Compound, Symmetry, Theory, Density [g cm⁻³], avg. NN distance rNN [Å], Length of lattice vector a [Å], Unit cell dimension b [Å], c lattice constant [Å], "∠(a, c) of the conventional cell [°]"
AsGa3N2Sb2, "Cm, no. 8", GGA-PBEsol, 6.261, 2.145, 11.89, 3.164, 8.563, 113.8